Simulation summary

Calculations on Al(EtCp)(CH3)2 adsorbed on Al/Ru-terminated RuAl(110) with rev-vdW-DF2 (remark: this method missed its lab check on binding energies; an adsorbate's ring lies on the surface, and has nearly left its metal) yield a harmonic ΔG_ads at 200 °C, 10 Pa of -1.54 eV, a harmonic ΔG_ads at 300 °C, 10 Pa of -1.19 eV and a harmonic ΔG_ads at 400 °C, 10 Pa of -0.84 eV.
With RPBE//rev-vdW-DF2, we obtain for AlH₂F on the Al-terminated (100) surface of NiAl (remark: the same calculation in rev-vdW-DF2 missed its lab check on binding energies) a harmonic ΔG_ads at 200 °C, 10 Pa of -0.92 eV, a harmonic ΔG_ads at 300 °C, 10 Pa of -0.66 eV and a harmonic ΔG_ads at 400 °C, 10 Pa of -0.41 eV.
Calculations on CF₃CHCHC(CF₃)O adsorbed on Al/Cu-terminated θ-CuAl₂ (101) slab with RPBE//rev-vdW-DF2 (remark: the same calculation in rev-vdW-DF2 missed its lab check on binding energies; the surface itself rearranges) yield a harmonic ΔG_ads at 200 °C, 10 Pa of 0.46 eV, a harmonic ΔG_ads at 300 °C, 10 Pa of 0.76 eV and a harmonic ΔG_ads at 400 °C, 10 Pa of 1.06 eV.
With RPBE//rev-vdW-DF2, we obtain for SiH₂Br₂ on the Si-terminated (110) surface of Mo₅Si₃ (remark: the same calculation in rev-vdW-DF2 missed its lab check on binding energies) a harmonic ΔG_ads at 200 °C, 10 Pa of 0.77 eV, a harmonic ΔG_ads at 300 °C, 10 Pa of 1.03 eV and a harmonic ΔG_ads at 400 °C, 10 Pa of 1.29 eV.
With rev-vdW-DF2, we obtain for Al(MeCp)(CH3)2 adsorbed on Al-terminated D023-ZrAl3(110) (remark: this method missed its lab check on binding energies; some starts fell apart, so it may be short-lived) a harmonic ΔG_ads at 200 °C, 10 Pa of -0.06 eV, a harmonic ΔG_ads at 300 °C, 10 Pa of 0.25 eV and a harmonic ΔG_ads at 400 °C, 10 Pa of 0.55 eV.
Calculations on CH₂NH* on Al/Cu-terminated η2-CuAl(001), Miller indices in the b < c < a setting with optB88-vdW//rev-vdW-DF2 (remark: the same calculation in rev-vdW-DF2 missed its lab check on binding energies) yield a harmonic ΔG_ads at 200 °C, 10 Pa of -0.94 eV, a harmonic ΔG_ads at 300 °C, 10 Pa of -0.67 eV and a harmonic ΔG_ads at 400 °C, 10 Pa of -0.40 eV.
With r2SCAN+rVV10//rev-vdW-DF2, we obtain for the HN(CH₃)₂–ScSi(010) adsorption system (scandium/silicon surface termination, Miller indices in the c < a < b setting) (remark: the same calculation in rev-vdW-DF2 missed its lab check on binding energies) a harmonic ΔG_ads at 200 °C, 10 Pa of -0.01 eV, a harmonic ΔG_ads at 300 °C, 10 Pa of 0.23 eV and a harmonic ΔG_ads at 400 °C, 10 Pa of 0.47 eV.
Calculations on Rh(hfac)(CO)₂/Rh(100) (hfac: hexafluoroacetylacetonate) with RPBE//rev-vdW-DF2 (remark: the same calculation in rev-vdW-DF2 missed its lab check on binding energies) yield a harmonic ΔG_ads at 200 °C, 10 Pa of 0.12 eV, a harmonic ΔG_ads at 300 °C, 10 Pa of 0.43 eV and a harmonic ΔG_ads at 400 °C, 10 Pa of 0.75 eV.